{"compound": "rhombohedral InSbTe3", "space_group": "R3m", "system": "freestanding sheet, 1 layer thick", "method": "optB88-vdW", "ΔHf [eV atom⁻¹]": -0.2}
{"compound": "monoclinic FeLi3N2", "space_group": "C2/c", "system": "neutral lithium-on-iron antisite defect (Li_Fe), cell size N_atoms = 24", "method": "revTPSS", "density of states within about 0.4 eV of the Fermi energy [states/eV per atom]": 0.259, "DOS spin polarization near EF [%]": 15.82, "total spin magnetic moment of the cell [Bohr magnetons]": 6.53, "largest local spin magnetic moment μ_spin [Bohr magnetons]": 1.958}
{"compound": "rhombohedral InSbSeTe2", "space_group": "R3m", "system": "freestanding sheet, 2L", "method": "revPBE+D3", "calculated bandgap [eV]": 0.2}
{"compound": "LaYO3", "space_group": "P3m1", "system": "(11-20) surface, 5.7 Å film", "method": "HSE06@PBE", "EA [eV]": 1.1}
{"compound": "cubic AlN8Sc6Y", "space_group": "Fm-3m", "method": "PBEsol", "remark": "doubtful: it includes the strain energy of another functional's geometry", "mixing energy relative to Sc3AlN4 and YSc3N4 in the Pm-3m structure [meV atom⁻¹]": -24.27}
{"compound": "Ge2SnSiO8", "space_group": "P1", "method": "LAK", "conduction-band effective mass [m_e]": 0.52}
{"compound": "orthorhombic O4ScTa", "space_group": "Cmmm", "system": "substitutional tungsten impurity at the tantalum site (W_Ta), 1-in-4 doping, with -3% equibiaxial strain parallel to (100), a {110} plane of the underlying tetragonal lattice", "method": "PBEsol", "a [Å]": 6.646, "b-axis lattice constant [Å]": 6.723, "c [Å]": 3.019, "mean dopant–neighbour distance over the 6 closest atoms [Å]": 1.953, "relative variation of the volume per atom [%]": -0.160}
{"compound": "trigonal AlGaNP", "space_group": "P3m1", "system": "(11-20) surface plane, film thickness 5.2 Å", "method": "PBEsol", "valence band maximum below the vacuum level [eV]": 5.4}
{"compound": "cubic AlGa3P4", "space_group": "P-43m", "system": "substitutional iron impurity at the aluminum site (Fe_Al), sublattice concentration 1/4", "method": "PBE", "remark": "doubtful: the moment doesn't fit the electron count, so bands are partly filled on this k-mesh", "total spin magnetic moment of the cell [Bohr magnetons]": 3.889, "largest local spin magnetic moment μ_spin [Bohr magnetons]": 2.936}
{"compound": "Te2W", "system": "substitutional rhenium impurity at the tungsten site (Re_W) in a sheet, sublattice concentration 1/12", "method": "LDA", "remark": "doubtful: it includes the strain energy of another functional's geometry", "ΔE_sub [eV]": 1.0}
{"compound": "orthorhombic AlAs3GaIn", "space_group": "Imm2", "system": "(010) surface plane, film thickness 8.3 Å", "method": "PBEsol", "valence band maximum below the vacuum level [eV]": 5.0}
{"compound": "trigonal N3Sc2V", "space_group": "P-3m1", "system": "(10-10) surface plane, film thickness 7.9 Å", "method": "LDA", "average nearest-neighbor distance [Å]": 2.011, "slab thickness between the outermost nuclei [Å]": 6.759, "smallest interatomic separation [Å]": 1.830}